With r2SCAN+rVV10, we obtain for the 180° domain wall on (21-30) in wurtzite CdS (an IDB* with a kink every 2½ cells, whose step moves those kinks) a mean bond length of Cd (inside a domain) of 2.534 Å, a mean bond length of Cd (at the wall) of 2.535 Å and a mean bond length of Cd (at the moving wall's transition state) of 2.530 Å.